First-principles data

According to RPBE on r²SCAN geometries, dissolved Mo in TaN [P-62m] (rich limits set by the pure elements or spontaneous vacancies, ignoring other compounds) (remark: the same calculation in r2SCAN missed its lab check; may not be converged with the cell's size; this route is in doubt) has a Ta-rich equilibrium activation enthalpy of diffusion via V_Ta, with its most stable site as the zero of energy of 5.97 eV and an equilibrium activation energy Q for diffusion via Ta vacancies in the N-rich limit, measured from its lowest-energy site of 4.00 eV.
According to RPBE on r²SCAN geometries, solute Sb atoms in trigonal Ta$_{2}$C [P$\bar{3}$m1, trigonal] (rich limits from the elemental reference phases or the onset of spontaneous vacancy formation, neglecting secondary compound phases) (remark: the same calculation in r2SCAN missed its lab check) has a Ta-rich equilibrium activation enthalpy of diffusion via V_Ta, with its most stable site as the zero of energy of 8.11 eV and an equilibrium activation energy Q for diffusion via Ta vacancies in the C-rich limit, measured from its lowest-energy site of 7.12 eV.